DFT results

## orthorhombic cesium metaniobate (CsNbO3) (Amm2)
GW (G₀W₀@PBE) results
calculated smallest direct gap: 6.391 eV

## cubic ruthenia (RuO2) (Fm-3m)
LAK results
remark: doubtful: it includes the strain energy of another functional's geometry
formation energy: -1.19 eV/atom
experiment: RuO2 (P42/mnm): formation enthalpy = -72.8 kcal/mol (298 K)

## cubic MoAg (Pm-3m)
r²SCAN results
remark: doubtful
mean Fermi velocity: 4.305 10⁵ m/s

## WCu5 (R-3c)
LDA results
volume: 11.9 Å³/atom

## Ni3Fe (Pmmn), +3% shear strain between [100] and [001]
EAM (force field) results
energy relative to the unstrained cell: 2.268 meV/atom
shear stress: 2.311 GPa

## WTe2, sheet
optB86b-vdW results
electron affinity: 3.73 eV

## Ba3HfTi2O9 (P4mm)
PBE results
volume: 13.8 Å³/atom

## monoclinic Tl2BiSbS4 (C2/m), +1.5% [100]/[010] shear strain
PBEsol results
mean distance to the nearest neighbour: 2.848 Å
shortest distance from S to its first shell of neighbours: 2.760 Å
longest distance from S to its first shell of neighbours: 3.152 Å